DFT results

LAK predicts that Ga₂LaO₆Y (R32) (remark: doubtful: it includes the strain energy of another functional's geometry) has an energy of mixing ΔE_mix (reference states: GaYO₃ and GaLaO₃, both in space group R3̄c) of 12.40 meV per atom.